Calculations on magnesium hafnium nitride (MgHfN₂) (I4₁/amd, no. 141) (bands: hse06, direction: fastest, kelvin: 300, field: 300, length: 50, mass: 0.228) with ensemble Monte Carlo (on r2SCAN's valleys corrected by HSE06, with an input set by hand) (remark: with an input chosen by hand) yield an electron ⟨v⟩ over the first 50 nm travelled at F = 300 kV/cm of 2.41 10⁷ cm/s and a Monte Carlo electron mobility along the field of 540 cm²/Vs.
With ensemble Monte Carlo (on r2SCAN's valleys corrected by HSE06), we obtain for calcium orthostannate (Pbam, no. 55) an electron ⟨v⟩ over the first 50 nm travelled at F = 300 kV/cm of 1.56 10⁷ cm/s and an electron drift velocity at 300 kV/cm of 1.61 10⁷ cm/s.
Calculations on wurtzite-derived magnesium germanium nitride with ensemble Monte Carlo (on r2SCAN's valleys corrected by HSE06) yield an electron ⟨v⟩ over the first 50 nm travelled at F = 300 kV/cm of 2.72 10⁷ cm/s and an electron drift velocity at 300 kV/cm of 2.73 10⁷ cm/s.
With ensemble Monte Carlo (on r2SCAN's valleys corrected by HSE06, with an input set by hand), we obtain for gallium aluminum nitride (Ga₂AlN₃) (Imm2, no. 44) (bands: hse06, direction: fastest, kelvin: 300, field: 300, length: 50, height: 1.72) (remark: with an input chosen by hand) an electron ⟨v⟩ over the first 50 nm travelled at F = 300 kV/cm of 3.20 10⁷ cm/s and a Monte Carlo electron mobility along the field of 1600 cm²/Vs.
Calculations on LN-type zinc metastannate with ensemble Monte Carlo (on r2SCAN's valleys corrected by HSE06) yield an electron ⟨v⟩ over the first 50 nm travelled at F = 300 kV/cm of 2.36 10⁷ cm/s and an electron drift velocity at 300 kV/cm of 2.59 10⁷ cm/s.